Calculated properties

r²SCAN+rVV10 gives an unsupported 8-cation-layer (110) slab cleaved from ferroelectric o-HfO2 (Pca21) (c is the polar axis, O adatoms bound as peroxide, 1 per 36 Å² on each surface) (remark: not checked against measurements; the k-mesh can miss a band edge) an ionization energy of the surface with the higher vacuum level of 6.95 eV, a depth of the valence band maximum below the lower of the two surface vacuum levels of 5.12 eV, an electron affinity Eea of the termination with the higher vacuum energy of 4.00 eV, an EEA on the low-vacuum-level side of the slab of 2.17 eV and a theoretical band gap (counting any surface states) of 2.95 eV. HSE06 on r²SCAN geometries gives a Ga atom (bonded to 4 O at 1.84 to 1.86 Å) in amorphous InGaZnO4 generated with a cooling rate of 3 K/ps (pristine structure from quench run 1) (remark: such values missed their lab check; a learned potential made the glass) a gallium-71 quadrupolar coupling C_Q of 18.9 MHz. harmonic transition-state theory on r²SCAN+rVV10//rev-vdW-DF2 predicts that the reaction Ti(NH3)F2* → TiF2* + NH3* on N/Ti-terminated TiN(100) (remark: the same calculation in rev-vdW-DF2 missed its lab check on barriers) has a decadic logarithm of the forward rate coefficient in s⁻¹ at 200 °C of 6.5, a decadic logarithm of the forward rate coefficient in s⁻¹ at 300 °C of 7.5, a decadic logarithm of the forward rate coefficient in s⁻¹ at 400 °C of 8.3 and a log10 of the reverse rate constant in s⁻¹ at 300 °C, per site at unit coverages of 9.6. RPBE on rescaled r²SCAN geometries gives a free-standing 3 nm thick (111) film of molybdenum in No. 229 (33 ML, T = 300 K, I ∥ [1-21]) (remark: not checked against measurements) a width-normalised Sharvin conductance GSh/W of 19.4 G₀/nm, a G_ballistic/A of 0.497 ×10¹⁵ S/m², a ballistic conductance per unit area relative to bulk of 0.410 and a σ/σ_bulk (same constant τ) of 0.193. HSE06-D3(BJ)//r²SCAN+rVV10 gives the reaction O-H* + MoF6 → O-MoF5* + HF at a full inhibitor layer of (dimethylamino)trimethylsilane (bound by SiMe3(NMe2) + H* → SiC3H9* + C2H7N; 2.8 per nm²) on non-crystalline SiO2 with 4.1 surface OH groups per square nanometer (1.45 nm² supercell) (remark: not checked against measurements; one patch of a glass that a learned potential made; the slab has a lower form) an energy of the transition state with respect to the separated reactants of 1.74 eV, an activation energy from the adsorbed state of 2.11 eV, an energy change of reaction from isolated reactants to adsorbed products of 0.51 eV and a net reaction energy with reactants and products at infinite separation of 0.80 eV. HSE06 predicts that P21/c HfO2 with 12.5% Al on the cation sublattice, 3.12% compensating vacancies on the O sublattice and sequential dopant filling of adjacent (010) cation planes (indexed in the polar cell) (Hf28Al4O62 supercell, cell shape and volume relaxed to zero stress) (remark: not checked against measurements) has a theoretical band gap (counting any defect levels) of 5.79 eV. transition-state theory on optB88-vdW//r²SCAN+rVV10 predicts that the reaction [S]* + Mo(PhEt)2 → [S]Mo(PhEt)* + PhEt (Mo(PhEt)2 = bis(ethylbenzene)molybdenum) at a full inhibitor layer of butanethiol (bound by BuSH → C4H9* + S* + ½ H2; 2.7 per nm²) on clean W(110) surface (in-plane cell area 1.48 nm², pressure of the gas 10 Pa) (remark: not checked against measurements; from a constrained structure, not a true saddle; with estimated vibrations) has a base-10 logarithm of the unimolecular rate constant from the adsorbed state in s⁻¹ at 250 °C of -8.4. HSE06 ΔSCF on r²SCAN+rVV10 geometries predicts that a surface Zn atom (bonded to 3 O, and to N of the adsorbate; 1.1 Å below the adsorbate-free surface's top heavy atom) beside the adsorbed product of the step OH* + aniline → NHPh* + H2O on (0001) face of wurtzite-structure ZnO after hydroxylation, carrying 5.6 OH bridges per nm² (adsorption density 0.92 nm⁻²) (remark: the slab has an unscreened polarization field; the slab's own field lowers the top's lines by roughly 0.2 eV against the substrate's; its calibration, in a metal, may not carry over; the product may have lower forms) has a Zn 2p3/2 core-electron binding energy (CEBE) from the adsorbate-free substrate's vacuum level on a scale anchored to one measured line of 1024.29 eV. HSE06 (partly with r²SCAN force constants) + T-matrix and Boltzmann transport predicts that Mn_Al in aluminum nitride (defect conc. 1E20/cm3, q = +2, 2 unpaired e⁻, excl. free-carrier scattering) (remark: the same calculation in r2SCAN missed its lab check on dopants that give free carriers; the defect's scattering is probably a little low; leaves out scattering by the defect's spin or reorientation) has an average rate of phonon scattering by defects at 2 THz of 0.28 ns⁻¹, an average rate of phonon scattering by defects at 3 THz of 1.6 ns⁻¹, an average rate of phonon scattering by defects at 4 THz of 6.5 ns⁻¹, an average rate of phonon scattering by defects at 6 THz of 82 ns⁻¹, an average rate of phonon scattering by defects at 8 THz of 93 ns⁻¹ and an average rate of phonon scattering by defects at 12 THz of 130 ns⁻¹. RPBE//rev-vdW-DF2 gives CH3N(CH2)CH2CN(CH3)CH3(a) → CH3N(CH)CH2CN(CH3)CH3(a) + H(a) on the Ni(111) facet (remark: not checked against measurements) an energy of reaction with all species adsorbed separately of 0.15 eV. r²SCAN with HSE06 band edges gives In_Hf in ordered Hf0.5Zr0.5O2 in No. 4 (ordered alloy, at the chemical-potential limit that minimizes the defect formation energy, μ_In = -2.98 eV and μ_Hf = -9.21 eV referenced to the elements) (remark: not checked against measurements) a formation energy E_f of the defect with charge +1 for a Fermi level at the top of the valence band of 1.16 eV, a formation energy E_f of the defect with charge -1 for a Fermi level at the top of the valence band of 2.77 eV and a formation energy with the Fermi level at midgap of -0.08 eV. harmonic transition-state theory on r²SCAN+rVV10//rev-vdW-DF2 gives the conversion of AlF* + H* to Al* + HF* over RuAl(100) with Al termination (remark: the same calculation in rev-vdW-DF2 missed its lab check on barriers; a lower path, on which other bonds change too, may exist) a log10 of the reverse rate constant in s⁻¹ at 300 °C, per site at unit coverages of 8.3. harmonic transition-state theory on RPBE//rev-vdW-DF2 predicts that CCHCHCHCCC* dissociation into CCHCHCHC* and C2* on the Al/Co-terminated CoAl(110) surface has a decadic logarithm of the forward rate coefficient in s⁻¹ at 200 °C of 9.4, a decadic logarithm of the forward rate coefficient in s⁻¹ at 300 °C of 10.0 and a decadic logarithm of the forward rate coefficient in s⁻¹ at 400 °C of 10.5. PBE0-D3(BJ) on r²SCAN+rVV10 geometries predicts that the reaction Al-O + NH3 → Al-NH2 + H-O of one molecule with one Al-O bond in amorphous Al2O3 (at one 1.88 Å bond picked for a low transition state, with the attacked Al bonded to 5 O, and the leaving O to 3 Al at angles of 94° and 131° to the bond) (remark: barely checked against measurements; a learned potential made the glass; other bonds change too; probably about 0.2 eV too low, to judge by coupled cluster on molecules; the search is unsure in glasses with a metal; the attacked bond doesn't fully break) has a saddle-point energy (isolated molecule + pristine glass taken as zero) of 0.30 eV. ωB97M-V//PBE0-D3(BJ) predicts that the gas-phase reaction SiH3(NEtMe) → SiH2(NEtMe) + H has a BDE at 298 K of 374.4 kJ/mol, a reaction Gibbs energy, ΔrG, at T = 298 K and p = 1 bar of 340 kJ/mol, a reaction Gibbs energy, ΔrG, at T = 500 K and p = 1 bar of 316 kJ/mol and a reaction Gibbs energy, ΔrG, at T = 700 K and p = 1 bar of 290 kJ/mol. r²SCAN+rVV10//rev-vdW-DF2 predicts that SiH2OC(CH3)(CHC(CH3)(O)) adsorbed on Ru(10-15) (remark: the same calculation in rev-vdW-DF2 missed its lab check; some starts fell apart, so it may be short-lived) has a formation energy ΔEf with respect to gaseous CH4, H2O, SiH4 and H2 of 0.76 eV. TASK on r²SCAN geometries gives Zn-site-doped ZnO (P63mc, [Mo]/([Mo]+[Zn]) = 2.78%, N_Mo = 1.2×10²¹ cm⁻³) (neutral dopants in a periodic supercell, lattice constants fixed at the undoped r2SCAN values, 3m site symmetry, without SOC) (remark: not checked against measurements; dopant states pin the Fermi level, so the carrier count is an estimate) a host-core-aligned shift of the valence band maximum (VBM) with doping of -0.011 eV, a spectral weight retained by the valence band edge of 81 %, a fraction of the valence band edge state on molybdenum of 0.2 %, an energy of the minority-spin valence band edge relative to the majority-spin edge of 0.005 eV, an EC(doped) − EC(undoped) with the host cores aligned of -0.101 eV and a spectral weight retained by the conduction band edge of 97 %. PBEsol gives lead in No. 225 (after r2SCAN structural relaxation) an average Fermi velocity of 14.2 ×10⁵ m/s. r2SCAN gives the C_i–H_i pair in silicon (spin magnetic moments of 1 and 0 μB in charge states 0 and -1, respectively) (remark: one charge would lose its carrier to a band; such values missed their lab check) an energy released on relaxing charge state 0 from the equilibrium geometry of charge state -1 to its own of 0.18 eV, a SHR in charge state 0, from the geometry of charge state -1 of 9.8, an effective phonon energy at charge 0, 0/-1 configuration coordinate of 18 meV, an energy released on relaxing charge state -1 from the equilibrium geometry of charge state 0 to its own of 0.12 eV, a SHR in charge state -1, from the geometry of charge state 0 of 7.1 and an effective phonon energy at charge -1, 0/-1 configuration coordinate of 16 meV. r²SCAN+rVV10 gives the reaction Mg-O + H2O → Mg-OH + H-O of one molecule with one Mg-O bond in glassy MgAl2O4 (at one 1.97 Å bond picked for a low transition state, with the attacked Mg bonded to 5 O, and the leaving O to 1 Al and 2 Mg at angles of 94° and 137° to the bond, in the product) (remark: a learned potential made the glass; other bonds change too; the molecule falls apart with no barrier; the attacked bond doesn't fully break) a Bader charge on the attacked Mg atom of 1.70 e, a Bader charge on the leaving O atom of -1.52 e, a q_Bader(O of the molecule) of -1.44 e and a Bader charge on the transferred H atom of 0.64 e. RPBE + harmonic transition-state theory on rescaled r²SCAN geometries and vibrations predicts that H migration by the interstitial mechanism in Cu in Fm-3m (no tunneling) (remark: the same calculation in r2SCAN missed its lab check on activation energies) has a common logarithm of the diffusion constant in m² s⁻¹ at 100 °C of -11.3, a common logarithm of the diffusion constant in m² s⁻¹ at 400 °C of -9.0, a common logarithm of the diffusion constant in m² s⁻¹ at 800 °C of -8.0, a diffusion Ea (local Arrhenius slope, 400 °C) of 0.37 eV and a common logarithm of the diffusion frequency factor D₀ in m²/s at 400 °C of -6.2. r2SCAN predicts that an O atom (bonded to 1 In and 2 Ga; 3.75 Å from the defect) at interstitial H (charge -1; as H on metal; nearest metals Zn at 1.6 Å, Ga at 1.9 Å, Zn at 2.3 Å, Ga at 2.8 Å and Ga at 3.0 Å) in In-Ga-Zn oxide (amorphous, 2:3:1 metal atomic ratio) (remark: not checked against measurements; a learned potential made the glass; usually not the lowest form at this charge; without the cell's charged background, about 0.2 eV higher per unit of positive charge; with the core hole its sign may differ) has an O 1s binding energy shift in the initial-state approximation, relative to the O mean in the pristine film of -0.26 eV and a ΔEB(O 1s, initial state) with respect to the same site in the defect-free cell of -0.01 eV.